With ωB97X-D3(BJ), we obtain for gaseous NbF4(NEtMe)⁺ (doublet, cation of: (ethylmethylamido)tetrafluoroniobium) (remark: the ion is at best metastable) a Hirshfeld atomic charge of Nb of 1.17 e, a min. signed Hirshfeld charge on one F atom of -0.20 e, a Hirshfeld charge of the most positive fluorine atom of -0.16 e, a Hirshfeld fragment charge q(NEtMe) of 0.55 e, a Hirshfeld spin population ρ_spin(Nb) of 0.00 and a lowest integrated spin density on a single F atom (Hirshfeld partitioning) of 0.00.
With ωB97X-D3(BJ), we obtain for gaseous Nb(tBu)Cl4⁻ (doublet, anion of: (tert-butyl)tetrachloroniobium) a Hirshfeld atomic charge of Nb of 0.60 e, a total Hirshfeld charge of the C(CH₃)₃ moiety of -0.31 e, a min. signed Hirshfeld charge on one Cl atom of -0.34 e, a Hirshfeld charge of the most positive chlorine atom of -0.29 e, a Hirshfeld spin population ρ_spin(Nb) of 0.82 and a Hirshfeld spin population on the tert-butyl ligand of 0.03.